PBE0-D3(BJ)//ωB97X-D3(BJ) predicts that the gas-phase ion-pair formation e⁻ + ZrMeF3 → ZrMeF2⁺ + F⁻ + e⁻ (remark: not checked against measurements) has a thermochemical onset at 0 K of 10.74 eV.